First-principles data

crystal	symmetry	system	functional	theoretical smallest direct gap [eV]	expt.
gamma-Si3N4	-	under 6 GPa	PBE0@PBE	5.533	Si3N4 (γ, spinel, Fd-3m) at ambient pressure: band gap 5.05 eV
Hg2Zn2S3Se	P3m1, No. 156	-	HSEsol	0.604	-
Ga2TeSe	-	two-dimensional structure	HSE06	1.986	-
ZrHfO4	P-4m2	-	GW (G0W0@LDA)	6.263	-